Simulation summary

With r2SCAN, we obtain for Al-site Cd (site 1 of 2) in Sc4Al3N7 (C2/m) (1 out of 9) an a of 13.57 angstrom, a b lattice parameter of 3.070 angstrom, a cell length c of 7.496 angstrom, an average distance from the dopant site to its 6 nearest neighbors of 2.291 angstrom and a relative change in mean atomic volume of 2.152 %.
Calculations on Ni10Au2InCo3 (Pmmm) with r2SCAN yield a computed energy band gap of 0.00 eV.
With HSE06, we obtain for the (100) surface of BaCa (P4/nmm) (14.0 Å film) a computed energy band gap of 0.00 eV.
With PET-OMAD-S (machine-learned potential), we obtain for the (110) surface of CaYPt2 (Fm-3m) (12.1 Å film) a γ_surf of 0.94 J/m2.
With MACE-MPA-0 (machine-learned potential), we obtain for Sc6Ru4Ir (Imm2) an isotropic aggregate VS of 2.601 km/s and a Debye temperature from elastic wave velocities of 331.4 K.
Calculations on Ge3Te4 (C2/m) with r2SCAN yield a DOS near EF (about ±0.2 eV) of 0.373 states/eV per atom.
Calculations on Rh substituting for Pt in Pt (I4/mmm) (1 in 32) with r2SCAN yield an a of 3.375 angstrom, a cell length c of 2.709 angstrom, an average distance from the dopant site to its 10 nearest neighbors of 2.721 angstrom and a relative change in mean atomic volume of -0.286 %.
Calculations on Ta-site Pb in TaMn2Ge (P4/mmm) (1 out of 8) with LDA yield a DOS near EF (about ±0.4 eV) of 0.941 states/eV per atom, a net spin magnetic moment per cell of 8.358 μB and a maximum atom-resolved spin moment of 0.603 μB.
With HSE06, we obtain for neutral antisite Se on the Mo sublattice (site 1 of 3) in ordered W0.25Mo0.75SSe (Pmm2) (24-atom supercell) a computed largest energy gap near the Fermi level of 0.489 eV and a computed energy gap between occupied and unoccupied states of 0.266 eV.
Calculations on a neutral Zn vacancy (site 1 of 2) in MgHgZn2Te4 (P3m1) (32-atom cell) with r2SCAN yield a mean radial shift ⟨Δr⟩ of the defect's first neighbours (negative if inward) of -0.104 angstrom and a largest host-atom relaxation distance of 0.343 angstrom.
With optB88-vdW, we obtain for P-site Se (site 4 of 4) in ordered In0.4Ga0.6P0.8Sb0.2 (Cm) (1 out of 12) a computed energy gap between occupied and unoccupied states of 0.000 eV.
Calculations on Hf2Ta2CN3 (11-20) (P-3m1) (6.1 Å thick) with r2SCAN yield a γ_surf of 2.76 J/m2.